[PBEsol on r²SCAN geometries] Au atom occupying an Zr site in amorphous Ni50Zr50, mean over sites (remark: the same calculation in r2SCAN missed its lab check; a learned potential made the glass; only 1 site gave a value; sites were chosen for an easy hop of the host's atom): excess activation energy of vacancy-mediated hopping over Zr's own (hop barrier difference less vacancy binding) = 0.50 eV
[RPBE on r²SCAN geometries] Ir on Zr's site in amorphous Zr41Si11N48, mean over sites (remark: not checked against measurements; a learned potential made the glass; some hops don't start from their lowest state; other atoms move most in some hops; some hops differ from the host atom's; only 2 sites gave a value; sites were chosen for an easy hop of the host's atom): excess activation energy of vacancy-mediated hopping over Zr's own (hop barrier difference less vacancy binding) = -1.43 eV